Calculated properties

compound & symmetry & system & method & result \\
\hline
CdZnSe$_{2}$ & R3m & -1% isotropic strain within the (0001) plane & Stillinger-Weber (force field) & total energy per atom referenced to zero strain 2.087 meV/atom; mean in-plane normal stress in the tension-positive convention -1.337 GPa \\
BSeCl & Amm2 & uniaxial ε_[010] = +2%, ε$_{⊥}$ = 0 & rVV10 & total energy per atom referenced to zero strain 0.517 meV/atom; axial stress under uniaxial loading (tensile positive) 0.334 GPa \\
zinc sulfide (ZnS) & P3m1 & -1.5% biaxial strain in (10$\bar{1}$0), no Poisson relaxation & Stillinger-Weber (force field) & total energy per atom referenced to zero strain 5.612 meV/atom; mean in-plane normal stress in the tension-positive convention -3.373 GPa \\
Zr2Pt2GaSb & I-42d & +0.8% uniaxial strain along [110] & DFT (r2SCAN) & total energy per atom referenced to zero strain 0.729 meV/atom; axial stress under uniaxial loading (tensile positive) 1.410 GPa \\